NaMg2InSe4 (space group I-42m)
functional: PET-OMAD-S (machine-learned potential)
second-order elastic constant C44: 15.85 GPa
isotropic Poisson ratio (VRH): 0.380
longitudinal sound velocity v_l (polycrystalline): 3.726 km s⁻¹
shear sound speed (polycrystalline): 1.637 km s⁻¹
Debye temperature derived from elastic moduli: 181.0 K